First-principles data

Fe2CoNi (Pmmm), under biaxial strain of +3% in the (100) plane by LAK -> density of states within about 0.2 eV of the Fermi level 0.558 states/eV per atom, mean Fermi velocity 4.413 10⁵ m/s, spin polarisation near the Fermi level -57.39 %, largest spin moment on one atom 2.957 μB